compound & case & theory & result \\
\hline
CH$_3$CH$_2$I(a) → CH$_2$CH$_2$I(a) + H(a) on the Rh(111) surface with a preadsorbed chlorine density of 6.0 atoms/nm² & lateral cell area: 1.01 nm² & rev-vdW-DF2 & TS C···H distance (bond cleavage) 1.59 Å; ν$_{imag}$ of the transition state (magnitude, slab frozen) 773 1/cm; net QTAIM charge on the adsorbate in the transition state 0.26 e; ΔZPE‡ (forward) -0.16 eV \\
reaction Ir(cod)(Cp)* + O* → Ir(cyclo[CCHCHCHCH])(cod)* + OH* on Ir(100) & cod: 1,5-cyclooctadiene & rev-vdW-DF2 & TS C···H distance (bond cleavage) 1.42 Å; d$_{TS}$(H-O), forming bond 1.18 Å; ν$_{imag}$ of the transition state (magnitude, slab frozen) 1078 1/cm; net QTAIM charge on the adsorbate in the transition state -0.61 e; ΔZPE‡ (forward) -0.15 eV \\